Hg2Cd5S4Se3 (No. 160) by r2SCAN → energy of formation -0.61 eV/atom
Pb2Cd4Se3Te3 (No. 8) by HSE06 (remark: doubtful) → hole mass (harmonic mean over directions) 0.617 m_e
anticotunnite dilithium oxide, at 16 GPa by MVS → mean electron mass 1.11 m_e
InP3N4 (No. 8) by AM05 → density of states within about 0.2 eV of the Fermi level 0.235 states/eV per atom
LiGeN (Pnma) by HSE06 → computed smallest direct gap 3.604 eV
HfZrTi2Si8 (Pm) by SevenNet-l3i5 (machine-learned potential) → lowest optical phonon at the zone centre (negative if imaginary) 103.5 cm⁻¹
MoW3Te8 (No. 44), -2% biaxial strain in the (010) plane by rev-vdW-DF2 (remark: doubtful) → mean electron mass 0.40 m_e
VSeTe (No. 156) by rVV10 (remark: doubtful: the cell is unstable against strain in DFT) → bulk modulus 35 GPa
Cd3HgSe4 (Pmm2) by mTASK → mean electron mass 0.12 m_e
Mn4Co8Ge3Si (R-3m) by r2SCAN → density of states within about 0.4 eV of the Fermi level 0.354 states/eV per atom, spin polarisation near the Fermi level 66.10 %, largest spin moment on one atom 3.252 μB
Fe4CoPd2Ni (No. 139) by r2SCAN (remark: without LO-TO splitting) → top optical phonon 300 cm-1
FeCo2PtNi4 (No. 47) by PBEsol → bulk modulus 231 GPa
yttrium selenide fluoride (No. 194), on the lattice of YSF by r2SCANh → computed smallest direct gap 3.933 eV
Al2TeO6 (No. 162), -3% biaxial strain in the (11-20) plane by PET-OMAD-S (machine-learned potential) → energy relative to the unstrained cell 25.38 meV/atom, mean in-plane stress, positive in tension -14.77 GPa
HfTaGe (No. 129) by PET-OMat-S (machine-learned potential) → elastic constant C44 74.29 GPa, Poisson's ratio (Hill average) 0.321
Ti2Co2Al (No. 71) by PBEsol → bulk modulus 170 GPa